Simulation summary

We ran HSE06 hybrid DFT on an O dangling bond (backed by one Si) with added F near the interface of SiO2 on the polar faces of 4H-SiC (depth 3.3 Å from interface 1 into amorphous SiO2, 4H-SiC Si face (0001)) (remark: one site in one model; the passivant doesn't stay bonded at the defect; the defect moves or rebonds away from this site; its depth differs with its charge) and found that its net magnetic moment (spin only) in charge state -2 is 0.00 μB, its shortest bond length of the F atom, to Si, charge state -2 is 1.574 Å and its IAO atomic charge of F for the defect in charge state -2 is -0.51 e.

When an O vacancy near the interface of a HfO2 and SiO2 bilayer on Si(001), HfO2 outermost (a-HfO2 region, 0.1 Å from interface 3 (second interface of SiO2 with HfO2), 2-fold Hf, 1-fold Si coordinated) is calculated with HSE06 hybrid DFT (remark: one site in one model), the net magnetic moment (spin only) in charge state 0 is 0.00 μB and the shortest distance between neighboring atoms across the vacancy, Si-Hf, charge state 0 is 3.01 Å.

We ran HSE06 hybrid DFT on O vacancy with added S near the amorphous La2O3/amorphous SiO2 interface (0.5 Å deep in a-La2O3, measured from interface 1) (remark: one site in one model; its depth differs with its charge) and found that its net magnetic moment (spin only) in charge state -1 is 1 μB, its shortest bond length of the S atom, to La, charge state -1 is 2.831 Å, its IAO atomic charge of S for the defect in charge state -1 is -0.65 e and its largest Hirshfeld atomic magnetic moment, on Si, in charge state -1 is 0.66 μB.

When an N vacancy with added F near the interface of Si3N4 on the polar faces of Al0.25Ga0.75N (1.2 Å into the amorphous Si3N4 from interface 1, the metal face, (0001), of Al0.25Ga0.75N against Si3N4) is calculated with HSE06 hybrid DFT (remark: one site in one model), the net magnetic moment (spin only) in charge state +2 is 0.00 μB, the shortest bond length of the F atom, to Si, charge state +2 is 1.674 Å and the IAO atomic charge of F for the defect in charge state +2 is -0.47 e.

When V_O near the SiO2/Si(111) interface (2-coordinated site (all Si) in amorphous SiO2, 4.5 Å away from interface 1) is calculated with HSE06 hybrid DFT (remark: one site in one model), the net magnetic moment (spin only) in charge state 0 is 0.00 μB and the d_min(Si–Si) across the vacancy, q = 0 is 2.43 Å.

When a Ga dangling bond (backed by three N) with added Cl near the interface of SiO2 on the polar faces of Al0.25Ga0.75N (0.6 Å into the Al0.25Ga0.75N from interface 1, the metal face, (0001), of Al0.25Ga0.75N against SiO2) is calculated with HSE06 hybrid DFT (remark: one site in one model; the passivant doesn't stay bonded at the defect; the defect moves or rebonds away from this site), the net magnetic moment (spin only) in charge state 0 is 0.00 μB, the shortest bond length of the Cl atom, to Ga, charge state 0 is 2.343 Å and the IAO atomic charge of Cl for the defect in charge state 0 is -0.15 e.

When a V_Si-2H complex near the Si4O5N2/Si(001) interface (Si side of interface 1, d = 1.0 Å) is calculated with HSE06 hybrid DFT (remark: one site in one model), the net magnetic moment (spin only) in charge state -2 is 0.00 μB.

When an O vacancy with 2 N in place of 2 O beside it near the interface of amorphous HfO2 on amorphous In3GaZn2O8 (0.1 Å into the amorphous HfO2 from interface 1) is calculated with HSE06 hybrid DFT (remark: one site in one model; involves a charge at which two N have bonded as N2 or its anion; the defect moves or rebonds away from this site), the net magnetic moment (spin only) in charge state +5 is 1 μB and the largest Hirshfeld atomic magnetic moment, on N, in charge state +5 is 0.37 μB.

When interstitial C near the a-SiO2/a-InGaZnO4 interface (d = 1.4 Å into a-InGaZnO4 (interface 2), coordination 1 Ga + 2 O for charge +2 and 2 O + 1 Zn for charge 0) is calculated with HSE06 hybrid DFT (remark: one site in one model), the net magnetic moment (spin only) in charge state +1 is 1 μB, the shortest bond length of the C atom, to O, charge state +1 is 1.251 Å, the IAO atomic charge of C for the defect in charge state +1 is 0.31 e and the largest Hirshfeld atomic magnetic moment, on In, in charge state +1 is 0.28 μB.

When interstitial O near the a-HfO2/a-InGaZnO4 interface (a-HfO2 at 0.0 Å from interface 1, charge state +2: 2 O, charge state -2: 1 Ga + 1 Hf + 1 Zn) is calculated with HSE06 hybrid DFT (remark: one site in one model; the defect moves or rebonds away from this site), the net magnetic moment (spin only) in charge state 0 is 0.00 μB, the length of the shortest bond formed by the O atom, with O, in the 0 charge state is 1.437 Å and the IAO atomic charge of O for the defect in charge state 0 is -0.58 e.